Simulation summary

monoclinic CaLa5 (#12), (010) slab, 7.5 Å thin film by PBEsol -> WF 1.96 eV
HfTaSe4, chlorine substitutional on selenium (next to 1 Hf and 2 Ta) in a sheet, doped with 12.5% chlorine by PBE (remark: doubtful) -> WF 4.99 eV
tetragonal MnNi2 (#139), (110) slab, 7.5 Å thin film by PBE -> WF 4.44 eV
monoclinic IrCoGeSi (#4), (001) slab, 9.4 Å thin film by r2SCAN -> WF 4.73 eV